Simulation summary

1. α-quartz GeO2 (P3121), Al on Ge's site next to Hf on Ge's site, charge 0, spin 1/2, about C1 symmetry, nucleus: O with 1 Ge at 1.74 Å and 1 Al at 1.75 Å, 2.46 Å from the atom with the most spin: PBEsol on HSE06 geometries (remark: HSE06, which gave the structure, may spread the hole too far; the sign means little, as η is near 1) quadrupolar coupling constant χ of oxygen-17 4.77 MHz
2. non-crystalline In–Ga–Zn oxide with [In]:[Ga]:[Zn] = 2:3:1, Ga atom (bonded to 5 O; to 4 O without the defect; 2.50 Å from the defect) at interstitial H (charge +1; as a hydroxyl; nearest metals Ga at 2.3 Å, Ga at 2.5 Å, Ga at 2.5 Å, Ga at 2.9 Å and Zn at 3.0 Å): HSE06 on r²SCAN geometries (remark: such values missed their lab check; a learned potential made the glass; includes a lasting rearrangement of the glass) ⁷¹Ga quadrupolar coupling constant C_Q -5.7 MHz
3. arsenic dangling bond backed by two Ga atoms and one As atom, near an Al2O3/GaAs(001) (As-terminated) interface, 1.2 Å into the GaAs from interface 1, the upper As-terminated (001) face of GaAs against Al2O3, total charge 0, reaction: As• + HF → As-F + H: HISS (remark: one path at one site in one model; the dangling bond's spin starts on another atom; the released atom ends up bonded, not free; an end point may not be fully relaxed; more than one step, with one saddle converged; not checked against measurements) transition-state energy, E_TS, with the bare neutral dangling bond and HF in the gas phase as the energy zero 1.91 eV
4. non-crystalline In–Ga–Zn oxide with [In]:[Ga]:[Zn] = 4:1:1, O atom (bonded to 2 In, 1 Ga and 1 Zn; 3.11 Å from the defect) at interstitial H (charge -1; as H on metal; nearest metals Zn at 1.6 Å, In at 2.4 Å, Ga at 2.9 Å, In at 3.0 Å and In at 3.0 Å): HSE06 on r²SCAN geometries (remark: such values missed their lab check; a learned potential made the glass; usually not the lowest form at this charge) nuclear quadrupole coupling constant C_Q of ¹⁷O 2.71 MHz
5. HfO2 (Pca21), C on O's site next to Zr on Hf's site, charge -1, spin 1/2, on the O site with 4 Hf at a mean 2.18 Å, about C1 symmetry, nucleus: O with 4 Hf at 2.12 to 2.27 Å, 2.53 Å from the atom with the most spin: DD-PBE0 on HSE06 geometries (remark: this charge is never the stable one; the electron may be partly the host's own) isotropic ¹⁷O HFCC -32.2 MHz, axial component of the ¹⁷O hyperfine tensor, (A∥ − A_iso)/2 -10.3 MHz, quadrupolar coupling constant χ of oxygen-17 -1.14 MHz, N↑ − N↓ in the atom's Voronoi cell 0.066 electrons
6. non-crystalline In–Ga–Zn oxide with [In]:[Ga]:[Zn] = 2:1:2, Zn atom (bonded to 4 O; 3.35 Å from the defect) at an O vacancy holding two H (charge 0; as two H on metals; the missing O was bonded to 2 In and 1 Zn; nearest metals Zn at 2.0 Å, In at 2.1 Å, Zn at 2.9 Å, In at 3.1 Å and Zn at 3.4 Å): DFT-r2SCAN (remark: not checked against measurements; a learned potential made the glass; includes a lasting rearrangement of the glass; with the core hole its sign may differ) initial-state Zn 1s core-level shift (CLS) from the mean Zn binding energy in the defect-free film 0.13 eV, initial-state contribution to the Zn 1s binding energy shift, referenced to the same atom with no defect present -0.03 eV
7. ordered AlSb0.125As0.875 (F-43m), magnesium at an interstitial site, an ordered alloy: DD-RSH-CAM nearest-neighbor Mg-As distance (charge state +2) 2.53 Å
8. (110) surface of germanium with every outermost atom terminated by a single hydrogen atom, etch step (*Ge)(*GeH)2Ge• + PF5(g) → (*Ge)(*GeH)2GeF + PF4(g) (the dangling bond taking F from PF5), 1.36 nm² cell: HSE06-D3(BJ)//r²SCAN+rVV10 (remark: this method missed its lab check on barriers; a state is metallic, and so sensitive to the k-mesh; its electronic state is in doubt; semilocal DFT tends to lower or remove radicals' barriers) E_act (adsorbed reactants → TS) 0.70 eV, overall E_a (max. rise from any state to a later one, incl. desorption) 0.77 eV
9. InGaZnO4 glass, reaction Zn-O + HBr → Zn-Br + H-O of one molecule with one Zn-O bond, at one 2.01 Å bond picked as typical, with the attacked Zn bonded to 4 O, and the leaving O to 2 Zn and 2 In at angles of 107°, 118° and 127° to the bond: r²SCAN+rVV10 (remark: this method missed its lab check on reaction energies; a learned potential made the glass; other bonds change too; the search is unsure in glasses with a metal; the molecule falls apart with no barrier) E(product) − E(empty glass) − E(free molecule) 0.99 eV
10. monolayer PbSnSeTe in the SnS structure (Sn, Se above, Pb, Te below), relaxed from a polar start: r²SCAN+rVV10 (remark: not checked against measurements; another form is lower than the polar one) valence band top relative to E_vac above the layer, at k = 0.82 k_X on Γ–X -4.804 eV, conduction band minimum relative to the vacuum above (at 0.11 of the way from X to S) -3.423 eV
11. SiO2/Si3N4, O vacancy (charge 0; 0.2 Å into the amorphous SiO2 from the interface; nearest its centre are Si at 1.4 Å, Si at 1.4 Å and O at 2.1 Å) in a stack: PBEsol on HSE06 geometries (remark: atoms' shifts narrowly missed their lab check; one small model of the interface) defect-induced initial-state O 1s core-level shift for one atom 3.3 Å from the defect center 0.02 eV, defect-induced initial-state Si 2p core-level shift for one atom 3.3 Å from the defect center -0.12 eV, defect-induced initial-state Si 2p core-level shift for one atom 3.5 Å from the defect center -0.14 eV
12. the aqueous cleavage of the Si-N bond of Si(OSiH3)2(NH2)-NHSiH3 (a cluster model of silicon oxynitride) by HO2⁻ (keeping its O-O bond), 3 further explicit waters, etchant at 1 mol/L, associative path: r²SCAN-D4/SMD//B3LYP-D4 (remark: this method missed its lab check; the change with temperature is unreliable; probably overstates the barrier, as another protonated group would leave first; ωB97M-V's Si-N barriers are far below those from measured etch rates) common logarithm of the transition-state theory (TST) rate per bond per second in 1 molar etchant at 80 °C 6.2